First-principles data

Crystal	Space group	System	Theory	Limiting temperature of the qubit [K]	Common logarithm of the relaxation time in μs that quasiparticles allow at 0.5 K
Pb	Fm-3m	resistance: 4, gap: 1.58	scqubits	1.08	10.8